Calculated properties

Calculations on Sr2AgSb (Amm2) with r2SCAN+rVV10 yield a volume-specific absorption cross-section σ_abs/V of a small sphere in H₂O (400–700 nm) of 14 μm²/μm³ and a volume-specific absorption cross-section σ_abs/V of a small sphere in H₂O (700–1350 nm) of 4.4 μm²/μm³.
Calculations on C4H2Cl2O3 (P-1) with r2SCAN+rVV10 yield an effective mass of electrons at an angle of 22° to the normal of the (100) plane of 2.9 mₑ, an electron mass 6° off the [1−1−1] direction of 7.0 mₑ and a me* at 17° from b of 22 mₑ.
With r2SCAN+rVV10, we obtain for C4H10CdN6OS2 (P2/c) a bulk modulus B0 of 18 GPa.
Calculations on Al2TiI4Br4 (C2/m) with r2SCAN+U+rVV10 yield a ΔEf of -1.06 eV/atom.
Calculations on Rb2Nd2US6 (C2/m) with r2SCAN+rVV10 (remark: 4f levels left out) yield a calculated band gap of 0.84 eV.
With r2SCAN+rVV10, we obtain for Rb3Y2ScS6 (C2/m) a B/G of 1.61, a longitudinal wave speed cL of 5.07 km/s, a transverse wave speed cT of 2.96 km/s, an average elastic wave velocity vm of 3.28 km/s, a θD of 330 K and a lower limit of lattice thermal conductivity of 0.70 W/(m K).
Calculations on Ta5VRu4 (P4/mmm) with r2SCAN yield a total spin moment (SOC included) of 0.80 μB per formula unit.
With r2SCAN+rVV10, we obtain for Mg2In2Te5 (P-3m1) an average net Bader charge per Mg atom of 1.64 e, an average net Bader charge per In atom of 0.81 e and an average net Bader charge per Te atom of -0.98 e.